compound  symmetry  system  functional  coherence fraction κC/κL at room temperature (MLIP, BTE) [%]  relative contribution of four-phonon processes to the scattering of heat-carrying modes at room temperature, from the Boltzmann transport equation with a machine-learned potential [%]  κ-weighted median phonon MFP (MLIP, BTE, 300 K) [nm]  a-axis lattice thermal conductivity at room temperature (BTE, machine-learned potential) [W m-1 K-1]  lattice thermal conductivity κb at room temperature from BTE calculations with an ML potential [W m-1 K-1]  lattice thermal conductivity along the c axis at room temperature (BTE, MLIP) [W m-1 K-1]
KDyF4  Pnma  temperature: 300  Boltzmann equation in PET-OMat, on a structure that the potential relaxed and DFT didn't  20.00  8.0  9.8  2.00  2.98  1.37